| Compound | Space group | System | Method | Result |
|---|---|---|---|---|
| Bi5S7 | C2/m | neutral S vacancy (site 2 of 4), 36-atom cell | r2SCAN+SOC | D(E) averaged from about 0.4 eV below to about 0.4 eV above E_F 0.122 states/eV per atom |
| Pd2Au2Cu | C2/m | (110) surface, 14.1 Å film | PET-OMAD-S (machine-learned potential) | surface energy per unit area 1.61 J m-2 |